DFT results

The reaction GeCl4(g) → GeCl3* + Cl* (dissociative adsorption) at two neighbouring top atoms (bare Si and bare Si) on otherwise hydrogen-covered silicon (111) surface (1.15 nm² cell) was studied in transition-state theory on RPBE//r2SCAN+rVV10 (remark: r2SCAN+rVV10 missed its lab check on barriers), where its log10 of the rate in s⁻¹ per unoccupied site for gas-phase reactant at 1 Torr crossing the barrier at 400 °C equals 0.2, its log10 of the rate in s⁻¹ per unoccupied site for gas-phase reactant at 1 Torr crossing the barrier at 600 °C equals 0.8, its log10 of the rate in s⁻¹ per unoccupied site for gas-phase reactant at 1 Torr crossing the barrier at 800 °C equals 1.2 and its log10 of the rate in s⁻¹ per unoccupied site for gas-phase reactant at 1 Torr crossing the barrier at 1000 °C equals 1.5. The etch step H(g) → H (on its neighbour O), with none of the surface's bonds parted (the first reaction of H• near the Si-O back bond of (*O)2(*S)SiF; S in place of one of the site's O neighbours) on OH-terminated α-cristobalite SiO₂(101) (4.9 single silanols/nm²) (1.63 nm² cell) was studied in transition-state theory on ωB97M-V//r2SCAN+rVV10 (remark: r2SCAN+rVV10 missed its lab check on barriers; another bond may react more easily; semilocal DFT tends to lower or remove radicals' barriers), where its base-10 logarithm of the forward rate per unoccupied site in s⁻¹, from the gas at 1 Torr, 25 °C equals -25.6, its base-10 logarithm of the forward rate per unoccupied site in s⁻¹, from the gas at 1 Torr, 250 °C equals -12.5 and its base-10 logarithm of the forward rate per unoccupied site in s⁻¹, from the gas at 1 Torr, 600 °C equals -5.5.